Calculated properties

With r2SCAN, we obtain for SrPtGa2Si (space group Imm2) a perceptual lightness L* of 77, a CIE 1976 a* coordinate of -4, a colour coordinate b* of -3 and a C*ab of 5.